First-principles data

At the r2SCAN meta-GGA level, Ti<sub>7</sub>MoN<sub>8</sub> (titanium molybdenum nitride) (Fm-3m, #225) shows an avg. Im ε<sub>inter</sub> for λ from 800 to 2500 nm of 51.

At the r2SCAN meta-GGA level, La<sub>4</sub>NiB<sub>14</sub> (lanthanum nickel boride) (P4/mnc, #128) shows an avg. Im ε<sub>inter</sub> for λ from 800 to 2500 nm of 28.

At the r2SCAN meta-GGA level, intermetallic HfPt<sub>6</sub>Cu<sub>5</sub> (Cmmm, #65) shows an avg. Im ε<sub>inter</sub> for λ from 800 to 2500 nm of 38.

At the r2SCAN meta-GGA level, intermetallic Zr<sub>4</sub>Ga<sub>3</sub> (P6/mmm, #191) shows an avg. Im ε<sub>inter</sub> for λ from 800 to 2500 nm of 39.

At the r2SCAN meta-GGA level, intermetallic SrY<sub>2</sub>Sn<sub>9</sub> (P4/mmm, #123) shows an avg. Im ε<sub>inter</sub> for λ from 800 to 2500 nm of 60.

According to r2SCAN meta-GGA, intermetallic NiIr<sub>2</sub> (I4/mmm, #139) has an avg. Im ε<sub>inter</sub> for λ from 800 to 2500 nm of 86.

At the r2SCAN meta-GGA level, intermetallic Pd<sub>5</sub>Cu<sub>2</sub>Au<sub>5</sub> (C2/m, #12) shows an avg. Im ε<sub>inter</sub> for λ from 800 to 2500 nm of 31.

At the r2SCAN meta-GGA level, La3CS2 (C2/c) shows an avg. Im ε<sub>inter</sub> for λ from 800 to 2500 nm of 2.5.

According to r2SCAN meta-GGA, As<sub>2</sub>HfSi<sub>2</sub>Ta (P4mm, #99) has an avg. Im ε<sub>inter</sub> for λ from 800 to 2500 nm of 19.

At the r2SCAN meta-GGA level, BaAuGaGe<sub>2</sub> (barium gold gallium germanide) (I-4m2, #119) shows an avg. Im ε<sub>inter</sub> for λ from 800 to 2500 nm of 31.

According to r2SCAN meta-GGA, intermetallic Sr<sub>2</sub>In<sub>2</sub>Al (C2/m, #12) has an avg. Im ε<sub>inter</sub> for λ from 800 to 2500 nm of 22.

At the r2SCAN meta-GGA level, BaMnAgAs<sub>2</sub> (barium manganese silver arsenide) (I-4m2, #119) shows an avg. Im ε<sub>inter</sub> for λ from 800 to 2500 nm of 11.

According to r2SCAN meta-GGA, Y<sub>8</sub>GaGe<sub>5</sub> (yttrium gallium germanide) (I-4, #82) has an avg. Im ε<sub>inter</sub> for λ from 800 to 2500 nm of 24.

According to r2SCAN meta-GGA, La<sub>2</sub>PtP<sub>2</sub> (lanthanum platinum phosphide) (P6<sub>3</sub>/mmc, #194) has an avg. Im ε<sub>inter</sub> for λ from 800 to 2500 nm of 9.3.

At the r2SCAN meta-GGA level, intermetallic Y<sub>3</sub>Cu<sub>2</sub>Al<sub>9</sub> (Immm, #71) shows an avg. Im ε<sub>inter</sub> for λ from 800 to 2500 nm of 43.

At the r2SCAN+rVV10 level, Y5Se5S2 (C2/m) shows an avg. Im ε<sub>inter</sub> for λ from 800 to 2500 nm of 3.7.